First-principles data

monoclinic HfO2 in P2_1/c, nearest-neighbor N_O–H_i pair, charge -1, spin 1/2, on the O site with 3 Hf at a mean 2.08 Å, about C1 symmetry, nucleus: Hf with 6 O at 2.11 to 2.25 Å, 1 N at 2.15 Å and 1 H at 2.39 Å, with the most spin by DFT-HSE06 (remark: hardly checked against measurements for such a metal; this charge is never the stable one; the orbital term is left out, and may be large; the isotropic part lacks core polarization) => isotropic hyperfine coupling constant of ¹⁷⁷Hf -22.9 MHz, dipolar ¹⁷⁷Hf hyperfine coupling constant T (A∥ = a_iso + 2T) 6.19 MHz